MgZnO2 (space group 26, Pmc2₁) with an W concentration of 6.6×10²⁰ cm⁻³ on Mg sites (3.12% of them), ordered alloy, periodic neutral dopants, undoped r2SCAN lattice, site symmetry m, no SOC by LAK on r2SCAN geometries (remark: the same calculation in HSE06 missed its lab check; another form is close in energy, and other methods may prefer it) → optical effective mass along a of the undoped host in the rigid-band approximation at the same electron concentration 0.432 m0, rigid-band optical effective mass of the undoped host along the b axis at the same electron density 0.449 m0, rigid-band optical mass m*_opt along c of the undoped crystal at matched electron density 0.442 m0
Al-doped MgZnO2 (Pmc2₁), 6.25% Al_Zn, 1.3×10²¹ cm⁻³, atomically ordered alloy, neutral dopants on a regular lattice, r2SCAN cell of the dopant-free crystal, SOC off by HSE06 on r2SCAN geometries (remark: this method missed its lab check) → optical effective mass along a of the undoped host in the rigid-band approximation at the same electron concentration 0.480 m0, rigid-band optical effective mass of the undoped host along the b axis at the same electron density 0.496 m0, rigid-band optical mass m*_opt along c of the undoped crystal at matched electron density 0.488 m0